First-principles data

compound & system & method & E$_{f}$ [eV] \\
\hline
BaSnF4 & neutral Ba vacancy in a sheet, 24-atom cell, from the pure elements & PBE+D3 & 10.68 \\